Simulation summary

Task: estimate the PET-MAD-S 1.6 (machine-learned potential) result for double perovskite Ca3O6W (+2.25% shear strain between [100] and [010]).
Answer: strain energy 1.460 meV atom⁻¹ and shear component of the stress tensor 1.630 GPa

Task: estimate the MACE-MPA-0 (machine-learned potential) result for trigonal Ga4NP2Sb in P3m1, No. 156 (+2% uniaxial strain along [1-100]).
Answer: strain energy 0.986 meV atom⁻¹ and uniaxial stress (+ tensile, − compressive) 0.758 GPa

Task: estimate the PBEsol result for tetragonal At2CsFr in P4/mmm, No. 123 (+1.6% biaxial strain in the (001) plane).
Answer: strain energy 1.942 meV atom⁻¹ and mean in-plane stress (negative in compression) 0.381 GPa

Task: estimate the WC result for monoclinic ordered Ga0.25Al0.75As0.75Sb0.25 in Cm, No. 8 (-0.5% biaxial strain in the (100) plane).
Answer: strain energy 0.564 meV atom⁻¹ and mean in-plane stress (negative in compression) -0.747 GPa

Task: estimate the SevenNet-l3i5 (machine-learned potential) result for LaAgMo2O8 in I-4 (+3% biaxial strain in the (001) plane).
Answer: strain energy 7.654 meV atom⁻¹ and mean in-plane stress (negative in compression) 2.604 GPa

Task: estimate the BEEF-vdW result for tetragonal Cl2FRb in P4/mmm, No. 123 (-0.5% uniaxial strain along [100]).
Answer: strain energy 0.098 meV atom⁻¹ and uniaxial stress (+ tensile, − compressive) -0.125 GPa

Q: What does PET-OMat-S (machine-learned potential) give for CoNi3Ga4Ge4 in I-42m (-3.6% uniaxial strain along [110])?
A: The strain energy is 7.992 meV atom⁻¹ and the uniaxial stress (+ tensile, − compressive) is -4.747 GPa.

Task: estimate the PET-OMAD-S (machine-learned potential) result for Ag3AsO4 in P-43n (+1% biaxial strain in the (001) plane).
Answer: strain energy 0.677 meV atom⁻¹ and mean in-plane stress (negative in compression) 0.770 GPa

Task: estimate the r²SCAN+D3(BJ) result for rhombohedral silver zirconium chloride Ag2ZrCl6 in R-3, No. 148 (+2% biaxial strain in the (0001) plane, other dimensions held).
Answer: strain energy 2.784 meV atom⁻¹ and mean in-plane stress (negative in compression) 0.842 GPa

Q: What does TPSS give for tetragonal Al3As2P in I-4m2, No. 119 (-1% biaxial strain in the (001) plane)?
A: The strain energy is 1.691 meV atom⁻¹ and the mean in-plane stress (negative in compression) is -1.199 GPa.

Task: estimate the revTPSS result for trigonal ordered Sn0.5Ge0.5 in P3m1, No. 156 (+0.75% biaxial strain in the (11-20) plane).
Answer: strain energy 1.036 meV atom⁻¹ and mean in-plane stress (negative in compression) 0.797 GPa

Q: What does r2SCAN give for KTlCu4Nb2S8 in Pm (+2% biaxial strain in the (100) plane)?
A: The strain energy is 2.326 meV atom⁻¹ and the mean in-plane stress (negative in compression) is 0.727 GPa.

Task: estimate the SevenNet-0 (machine-learned potential) result for tetragonal lanthanum palladium manganese germanide LaPdMnGe2 in I-4m2, No. 119 (+1% biaxial strain in the (110) plane).
Answer: strain energy 1.292 meV atom⁻¹ and mean in-plane stress (negative in compression) 1.075 GPa

Task: estimate the PBEsol result for GeSi2 in P-3m1 (-0.5% biaxial strain in the (0001) plane).
Answer: strain energy 0.669 meV atom⁻¹ and mean in-plane stress (negative in compression) -1.036 GPa

Q: What does PET-OMat-S (machine-learned potential) give for Sc2NiAs in Amm2 (-3% biaxial strain in the (001) plane, other dimensions held)?
A: The strain energy is 26.65 meV atom⁻¹ and the mean in-plane stress (negative in compression) is -8.374 GPa.

Q: What does PBEsol give for Ag2Ga2S3Te in C2 (+1.5% biaxial strain in the (010) plane, other dimensions held)?
A: The strain energy is 4.286 meV atom⁻¹ and the mean in-plane stress (negative in compression) is 1.934 GPa.

Task: estimate the PET-OMAD-S (machine-learned potential) result for orthorhombic strontium copper oxide Sr2CuO3 in Immm, No. 71 (-2% biaxial strain in the (010) plane).
Answer: strain energy 7.372 meV atom⁻¹ and mean in-plane stress (negative in compression) -4.344 GPa

Q: What does r²SCAN+D3(BJ) give for monoclinic Se2Te in C2/m, No. 12 (-1.5% biaxial strain in the (100) plane)?
A: The strain energy is 4.271 meV atom⁻¹ and the mean in-plane stress (negative in compression) is -1.251 GPa.

Task: estimate the PBEsol result for tetragonal cesium silver chloride Cs5AgCl4 in I4/mmm, No. 139 (+0.8% uniaxial strain along [001]).
Answer: strain energy 0.229 meV atom⁻¹ and uniaxial stress (+ tensile, − compressive) 0.211 GPa

Task: estimate the r²SCAN+rVV10 result for monoclinic O3S in P21/c, No. 14 (+0.75% biaxial strain in the (001) plane).
Answer: strain energy 0.238 meV atom⁻¹ and mean in-plane stress (negative in compression) 0.389 GPa

Q: What does MACE-MPA-0+D3(BJ) (machine-learned potential) give for monoclinic FSeZn in C2, No. 5 (+1.6% biaxial strain in the (001) plane)?
A: The strain energy is 1.635 meV atom⁻¹ and the mean in-plane stress (negative in compression) is 0.777 GPa.

Q: What does r2SCAN give for orthorhombic ordered InAs0.25Sb0.75 in Pmm2, No. 25 (+1% biaxial strain in the (001) plane)?
A: The strain energy is 1.271 meV atom⁻¹ and the mean in-plane stress (negative in compression) is 0.570 GPa.

Task: estimate the SevenNet-0 (machine-learned potential) result for InAl2NAs2 in I-4m2 (+3% biaxial strain in the (001) plane).
Answer: strain energy 9.780 meV atom⁻¹ and mean in-plane stress (negative in compression) 3.014 GPa

Q: What does PBEsol give for cubic Nb-Rh-Sn compound NbRhSn in F-43m, No. 216 (+0.75% uniaxial strain along [111])?
A: The strain energy is 0.600 meV atom⁻¹ and the uniaxial stress (+ tensile, − compressive) is 1.408 GPa.

Task: estimate the PBEsol result for orthorhombic Cs3S2Se2Ta in Fmm2, No. 42 (+1% biaxial strain in the (001) plane).
Answer: strain energy 0.857 meV atom⁻¹ and mean in-plane stress (negative in compression) 0.358 GPa

Q: What does PBEsol give for α-quartz GeO2 in P3121 (+1.5% biaxial strain in the (0001) plane)?
A: The strain energy is 1.252 meV atom⁻¹ and the mean in-plane stress (negative in compression) is 0.978 GPa.

Q: What does rSCAN give for tetragonal AlBN2 in P-4m2, No. 115 (+2% biaxial strain in the (001) plane)?
A: The strain energy is 9.919 meV atom⁻¹ and the mean in-plane stress (negative in compression) is 10.05 GPa.

Task: estimate the LDA result for delafossite AgGaO2 in R-3m, No. 166 (+4.5% shear strain between [11-20] and [0001]).
Answer: strain energy 1.302 meV atom⁻¹ and shear component of the stress tensor 0.778 GPa

Task: estimate the r2SCAN result for Al2B3N5 in I-4m2 (+1% biaxial strain in the (100) plane).
Answer: strain energy 3.315 meV atom⁻¹ and mean in-plane stress (negative in compression) 7.411 GPa

Task: estimate the LDA result for rock-salt GaN in Fm-3m (-2% biaxial strain in the (111) plane).
Answer: strain energy 15.81 meV atom⁻¹ and mean in-plane stress (negative in compression) -13.94 GPa

Q: What does r2SCAN give for Sr3Ti2ZrO9 in P-3m1 (+2.4% biaxial strain in the (0001) plane)?
A: The strain energy is 15.32 meV atom⁻¹ and the mean in-plane stress (negative in compression) is 7.875 GPa.

Task: estimate the HISS result for rhombohedral AlB4N4P in R3m, No. 160 (+3.6% shear strain between [11-20] and [1-100]).
Answer: strain energy 6.755 meV atom⁻¹ and shear component of the stress tensor 7.690 GPa